Calculated properties

compound  symmetry  system  theory  remark  result
ordered InP0.25Sb0.75  #8  biaxial ε∥ = +2.4%, (010) plane  PBEsol  -  distance from indium to the furthest atom in its first coordination sphere 2.917 Å; out-of-plane strain ε⊥ for the (010) orientation -1.560 %
MnGa2Al  #225  -  rSCAN  not the ground state; doubtful: it includes the strain energy of another functional's geometry  ΔEf 0.09 eV/atom